monoclinic Ti2GeO6 [C2] was studied in GGA-PBEsol, where its highest Gamma-point phonon wavenumber of the calculated cell equals 952.9 cm^-1 and its mixing energy relative to GeO2 and TiO2 in the P3121 structure equals 1.157 meV/atom.
monoclinic In6As2Sb3P [Cm] was studied in PET-OMat-S (machine-learned potential), where its highest Gamma-point phonon wavenumber of the calculated cell equals 253.7 cm^-1.